Calculated properties

We ran r2SCAN+SOC on SrAgPtSi2 [I-4m2] and found that its electronic DOS in a window of about ±0.2 eV centered on the Fermi energy is 0.436 states/eV per atom.
When Ru2PdSi2 [P4/mbm, no. 127] is calculated with r2SCAN+rVV10, the electronic DOS in a window of about ±0.2 eV centered on the Fermi energy is 0.538 states/eV per atom.